When wurtzite indium nitride (-2.25% biaxial strain in the (11-20) plane, other dimensions held) is calculated with PBE, the E(ε) − E(0) is 14.79 meV/atom and the ⟨σ∥⟩ (tension positive) is -6.779 GPa.
We ran PET-OMat-S+D3(BJ) (machine-learned potential) on WMo3S8 (Imm2) (-2.25% biaxial strain in the (010) plane) and found that its E(ε) − E(0) is 14.80 meV/atom and its ⟨σ∥⟩ (tension positive) is -6.146 GPa.
We ran PBE+D3(BJ) on Sb2SeTe2 (R3m) (-1.6% biaxial strain in the (0001) plane) and found that its E(ε) − E(0) is 3.788 meV/atom and its ⟨σ∥⟩ (tension positive) is -1.288 GPa.
We ran SevenNet-l3i5 (machine-learned potential) on Mn2Pd3Ag3 (I4mm) (-1.5% uniaxial strain along [001]) and found that its E(ε) − E(0) is 0.739 meV/atom and its σ (uniaxial, tension positive) is -0.927 GPa.